Calculations on the tetragonal ordered Hf$_{0.5}$Ti$_{0.5}$N(110) surface [P4/mmm, tetragonal] (8.8 Å thick film) with BLYP yield a calculated band gap E$_g$ of 0.00 eV.

Calculations on monoclinic YSc$_2$N$_3$ [C2/m, monoclinic] with GGA-PBE yield a min. internuclear distance of 2.254 Å.

Calculations on HfScW2VMo [Cm] with SCAN (remark: doubtful: it includes the strain energy of another functional's geometry) yield a ΔE$_f$ of -0.04 eV/atom.

Calculations on the rhombohedral ZrVWC$_2$(11$\bar{2}$0) surface [R3m, rhombohedral] (7.7 Å thick film) with GGA-PBEsol yield a density of electronic states g(E) within roughly 0.2 eV on either side of the Fermi level of 0.648 states/eV per atom.